formula; space group; functional; distance to the next valence band [eV]
orthorhombic La₃BO₃N₂; Pnma, #62; DFT (r2SCAN); 0.00
orthorhombic calcium thiosilicate; Ama2, #40; DFT (r2SCAN); 0.06